First-principles data

C7H6CuIN4 in C2
functional: r²SCAN with spin–orbit coupling
valence spin splitting: 11 meV
valence spin splitting coefficient α: 0.12 eV Å
conduction spin splitting: 0.00 meV

Rb6TeO6 in R-3
functional: r²SCAN with spin–orbit coupling
valence spin splitting: 0.00 meV
valence spin splitting coefficient α: 0.00 eV Å
conduction spin splitting: 0.00 meV
conduction spin splitting coefficient α: 0.00 eV Å

ScZn3P3 in P6_3/mmc
functional: r²SCAN with spin–orbit coupling
valence spin splitting: 0.00 meV
valence spin splitting coefficient α: 0.00 eV Å
conduction spin splitting: 0.00 meV
conduction spin splitting coefficient α: 0.00 eV Å

GeSiSe3 in C2/m
functional: r²SCAN with spin–orbit coupling
valence spin splitting: 0.00 meV
valence spin splitting coefficient α: 0.00 eV Å
conduction spin splitting: 0.00 meV
conduction spin splitting coefficient α: 0.00 eV Å

C6H10ClNO in C2/c
functional: r²SCAN with spin–orbit coupling
valence spin splitting: 0.00 meV
valence spin splitting coefficient α: 0.00 eV Å
conduction spin splitting: 0.00 meV
conduction spin splitting coefficient α: 0.00 eV Å

Lu2TiO5 in Pnma
functional: r²SCAN with spin–orbit coupling
valence spin splitting: 0.00 meV
valence spin splitting coefficient α: 0.00 eV Å
conduction spin splitting: 0.00 meV
conduction spin splitting coefficient α: 0.00 eV Å

Ca2MgP2 in Cmc21
functional: r²SCAN with spin–orbit coupling
valence spin splitting: 19 meV
conduction spin splitting: 0.00 meV

C9H9N3O4 in P-1
functional: r²SCAN with spin–orbit coupling
valence spin splitting: 0.00 meV
valence spin splitting coefficient α: 0.00 eV Å
conduction spin splitting: 0.00 meV
conduction spin splitting coefficient α: 0.00 eV Å

C5H16Cl2O9P2Zn in P-1
functional: r²SCAN with spin–orbit coupling
valence spin splitting: 0.00 meV
valence spin splitting coefficient α: 0.00 eV Å
conduction spin splitting: 0.00 meV
conduction spin splitting coefficient α: 0.00 eV Å

Mg2AuInS4 in I-42m
functional: r²SCAN with spin–orbit coupling
valence spin splitting: 10 meV
valence spin splitting coefficient α: 0.22 eV Å
conduction spin splitting: 0.00 meV
conduction spin splitting coefficient α: 0.16 eV Å

LuP3O9 in Cc
functional: r²SCAN with spin–orbit coupling
valence spin splitting: 13 meV
valence spin splitting coefficient α: 0.09 eV Å
conduction spin splitting: 0.00 meV

Rb3BiO3 in P2_13
functional: r²SCAN with spin–orbit coupling
valence spin splitting: 3 meV
conduction spin splitting: 3 meV

Na3PO4·3H2O in R3
functional: r²SCAN with spin–orbit coupling
valence spin splitting: 0.00 meV
conduction spin splitting: 0.00 meV

FrCaP in P4/nmm
functional: r²SCAN with spin–orbit coupling
valence spin splitting: 0.00 meV
valence spin splitting coefficient α: 0.00 eV Å
conduction spin splitting: 0.00 meV
conduction spin splitting coefficient α: 0.00 eV Å

C19H17NO2 in P-1
functional: r²SCAN with spin–orbit coupling
valence spin splitting: 0.00 meV
valence spin splitting coefficient α: 0.00 eV Å
conduction spin splitting: 0.00 meV
conduction spin splitting coefficient α: 0.00 eV Å

V2MoO8 in C2/m
functional: r²SCAN with spin–orbit coupling
valence spin splitting: 0.00 meV
valence spin splitting coefficient α: 0.00 eV Å
conduction spin splitting: 0.00 meV
conduction spin splitting coefficient α: 0.00 eV Å